Within r2SCAN meta-GGA, alpha-W2C [P-3m1] is found to have a density of 16.75 g/cm³, a mean distance to the nearest neighbour of 2.124 Å, a lattice constant a of 3.059 Å, a lattice constant c of 4.643 Å and a shortest distance from W to another atom of 2.124 Å. Experimentally, it has a density of 17.2 g/cm³ (Mo2C type, pycnometer) and a = 2.994, c = 4.724 Å (CdI2 type). Sb$_{6}$C$_{5}$Se$_{5}$ [Cm] was studied in DFT (PBEsol), where its density equals 5.707 g/cm³, its mean distance to the nearest neighbour equals 2.162 Å, its lattice constant a equals 17.87 Å, its lattice constant b equals 3.598 Å, its lattice constant c equals 11.21 Å and its β of the conventional cell equals 107.0 °. CSi$_{7}$ [P-43m] was studied in DFT (PBE), where its density equals 2.472 g/cm³, its mean distance to the nearest neighbour equals 2.139 Å, its lattice constant a equals 5.194 Å and its mean distance from the C site to its 4 nearest neighbours equals 2.021 Å. Li2CoTiO4 [P-1] was studied in DFT (PBE), where its density equals 4.265 g/cm³, its mean distance to the nearest neighbour equals 1.977 Å, its lattice constant a equals 5.076 Å, its lattice constant b equals 5.825 Å and its lattice constant c equals 5.916 Å. Mg$_{2}$SSe [R3m] was studied in r2SCAN meta-GGA, where its density equals 2.724 g/cm³ and its mean distance to the nearest neighbour equals 2.480 Å. HfGeO4 [P-4m2] was studied in DFT (PBEsol), where its density equals 8.395 g/cm³, its lattice constant a equals 3.415 Å and its lattice constant c equals 5.344 Å. Within DFT (PBE), Bi [P63/mmc] is found to have a density of 10.97 g/cm³, a mean distance to the nearest neighbour of 3.524 Å, a lattice constant a of 3.524 Å, a lattice constant c of 5.882 Å and a shortest distance from Bi to another atom of 3.524 Å. As measured, Bi (α, R-3m) has a density of 9790 kg/m³ (293 K). Within r2SCAN meta-GGA, PaN [P63/mmc] is found to have a density of 13.27 g/cm³, a mean distance to the nearest neighbour of 2.488 Å, a lattice constant a of 3.423 Å, a lattice constant c of 6.043 Å and a shortest distance from Pa to another atom of 2.488 Å. Within r2SCAN meta-GGA, Sn3Se2Te [P-3m1] is found to have a density of 6.154 g/cm³, a mean distance to the nearest neighbour of 3.045 Å, a lattice constant a of 4.342 Å, a lattice constant c of 10.60 Å and a mean distance from the Sn site to its 6 nearest neighbours of 3.069 Å. Within DFT (PBE), Hf2ZrSiO8 [Cmm2] is found to have a density of 7.245 g/cm³, a mean distance to the nearest neighbour of 1.935 Å, a lattice constant a of 6.663 Å, a lattice constant b of 6.667 Å, a lattice constant c of 6.236 Å and a mean distance from the Zr site to its 6 nearest neighbours of 2.101 Å. Within DFT (PBE), Cd$_{2}$SSe [P3m1] is found to have a density of 4.994 g/cm³, a mean distance to the nearest neighbour of 2.608 Å, a lattice constant a of 4.289 Å, a lattice constant c of 14.02 Å and a mean distance from the Cd site to its 4 nearest neighbours of 2.628 Å. Within DFT (PBEsol), BaCaTi$_{2}$O$_{6}$ [P4/mmm] is found to have a density of 5.108 g/cm³, a mean distance to the nearest neighbour of 2.099 Å, a lattice constant a of 3.918 Å, a lattice constant c of 7.817 Å and a mean distance from the Ti site to its 6 nearest neighbours of 1.958 Å. In$_{3}$Al$_{4}$NAs$_{6}$ [R3m] was studied in r2SCAN meta-GGA, where its density equals 4.659 g/cm³, its mean distance to the nearest neighbour equals 2.416 Å, its lattice constant a equals 4.028 Å, its lattice constant c equals 69.72 Å and its mean distance from the In site to its first shell of neighbours equals 2.530 Å. PbCdS$_{2}$ [P-6m2] was studied in r2SCAN+rVV10, where its density equals 5.098 g/cm³, its mean distance to the nearest neighbour equals 2.578 Å, its lattice constant a equals 4.169 Å, its lattice constant c equals 16.61 Å and its mean distance from the S site to its first shell of neighbours equals 2.622 Å. Within DFT (PBEsol), Sr$_{3}$Sn$_{2}$O$_{7}$ [I4/mmm] is found to have a density of 5.961 g/cm³, a mean distance to the nearest neighbour of 2.165 Å, a lattice constant a of 4.069 Å, a lattice constant c of 20.60 Å and a mean distance from the Sn site to its 6 nearest neighbours of 2.039 Å. sulphur [P3$_{2}$21] was studied in DFT (PBEsol), where its density equals 2.136 g/cm³, its mean distance to the nearest neighbour equals 2.069 Å, its lattice constant a equals 4.436 Å, its lattice constant c equals 4.387 Å and its mean distance from the S site to its 2 nearest neighbours equals 2.069 Å. When S (octahedral (orthorhombic), Fddd) is measured, the density is 2.07 g/cm³ (273 K). Within DFT (PBEsol), CoPtCu2 [Pmmm] is found to have a density of 12.94 g/cm³, a mean distance to the nearest neighbour of 2.512 Å, a lattice constant a of 2.642 Å, a lattice constant b of 3.563 Å, a lattice constant c of 5.195 Å and a mean distance from the Cu site to its 12 nearest neighbours of 2.587 Å. Ca$_{2}$ZnO$_{2}$Cl$_{2}$ [I4/mmm] was studied in DFT (PBEsol), where its density equals 3.672 g/cm³, its mean distance to the nearest neighbour equals 2.313 Å, its lattice constant a equals 3.947 Å, its lattice constant c equals 14.42 Å and its mean distance from the Zn site to its 4 nearest neighbours equals 1.974 Å. Within r2SCAN+D3(BJ), Al$_{2}$SeS [P3m1] (ordered, space group P3m1, 0% unlike pairs) is found to have a density of 2.953 g/cm³ and a mean distance to the nearest neighbour of 2.373 Å. Within rVV10, AlB3As4 [Amm2] is found to have a density of 3.560 g/cm³, a mean distance to the nearest neighbour of 2.042 Å, a lattice constant a of 3.548 Å, a lattice constant b of 15.00 Å, a lattice constant c of 12.59 Å and a mean distance from the As site to its first shell of neighbours of 2.056 Å. HfWN$_{2}$ [Cm] was studied in DFT (PBEsol), where its density equals 15.07 g/cm³, its mean distance to the nearest neighbour equals 2.190 Å, its lattice constant a equals 12.64 Å, its lattice constant b equals 2.952 Å, its lattice constant c equals 7.672 Å and its β of the conventional cell equals 115.6 °. Within DFT (PBEsol), NaTlZn$_{2}$H$_{6}$ [P4/mmm] (at a pressure of 5 GPa) is found to have a density of 6.211 g/cm³, a mean distance to the nearest neighbour of 1.952 Å and a mean distance from the H site to its 2 nearest neighbours of 1.826 Å. Within DFT-LDA, Hg$_{4}$Te$_{3}$Se [P-43m] (uniaxially strained by -0.8% along [110]) is found to have a density of 8.160 g/cm³, a mean distance to the nearest neighbour of 2.711 Å, a shortest distance from Se to its first shell of neighbours of 2.667 Å, a longest distance from Se to its first shell of neighbours of 2.671 Å and a mean transverse strain of 0.302 %. Within DFT (PBEsol), AgCd2InS4 [Pmn21] is found to have a density of 4.909 g/cm³, a mean distance to the nearest neighbour of 2.488 Å, a lattice constant a of 8.222 Å, a lattice constant b of 7.072 Å, a lattice constant c of 6.698 Å and a mean distance from the In site to its 4 nearest neighbours of 2.472 Å. Within DFT (PBEsol), CaHoPd2 [Fm-3m] (+1.5% biaxial strain in the (001) plane) (remark: not the ground state) is found to have a density of 8.248 g/cm³, a mean distance to the nearest neighbour of 3.012 Å, a shortest distance from Ho to its first shell of neighbours of 3.012 Å, a longest distance from Ho to its first shell of neighbours of 3.012 Å and a strain normal to the (001) plane of -1.497 %. Within DFT (PBEsol), manganese metal [Im-3m] is found to have a density of 8.785 g/cm³, a mean distance to the nearest neighbour of 2.381 Å, a lattice constant a of 2.749 Å and a shortest distance from Mn to another atom of 2.381 Å. In the lab, Mn (I-43m) shows a density of 7.3 g/cm³ (near STP). Zr3BiN [Cmcm] was studied in DFT (PBE), where its density equals 8.597 g/cm³, its mean distance to the nearest neighbour equals 2.439 Å, its lattice constant a equals 3.541 Å, its lattice constant b equals 12.28 Å, its lattice constant c equals 8.827 Å and its mean distance from the Bi site to its 8 nearest neighbours equals 3.048 Å. HgSnNP [P-6m2] was studied in rev-vdW-DF2, where its density equals 7.141 g/cm³, its mean distance to the nearest neighbour equals 2.504 Å, its lattice constant a equals 4.337 Å, its lattice constant c equals 5.200 Å and its mean distance from the Sn site to its 3 nearest neighbours equals 2.504 Å. Within DFT (PBEsol), zirconium monosilicide [P6$_{3}$/mmc] is found to have a density of 4.140 g/cm³, a mean distance to the nearest neighbour of 2.625 Å, a lattice constant a of 4.588 Å, a lattice constant c of 5.250 Å and a shortest distance from Zr to another atom of 2.625 Å. When ZrSi (B27 orthorhombic, Pnma) is measured, the density is 5.56 g/cm³. hcp tantalum metal was studied in DFT (PBEsol), where its density equals 16.57 g/cm³, its mean distance to the nearest neighbour equals 2.872 Å, its lattice constant a equals 2.872 Å, its lattice constant c equals 5.079 Å and its shortest distance from Ta to another atom equals 2.872 Å. In experiments on Ta (cubic, Im-3m), the density is 16.6 g/cm³. Within DFT (PBE), BaNi$_{2}$Ge$_{2}$ [I4/mmm] is found to have a density of 6.399 g/cm³, a mean distance to the nearest neighbour of 2.596 Å, a lattice constant a of 4.253 Å, a lattice constant c of 11.48 Å and a mean distance from the Ba site to its 16 nearest neighbours of 3.547 Å. Within rev-vdW-DF2, BeSiP$_{2}$ [P-6m2] is found to have a density of 2.495 g/cm³, a mean distance to the nearest neighbour of 2.182 Å, a lattice constant a of 3.780 Å, a lattice constant c of 5.329 Å and a mean distance from the P site to its 3 nearest neighbours of 2.182 Å.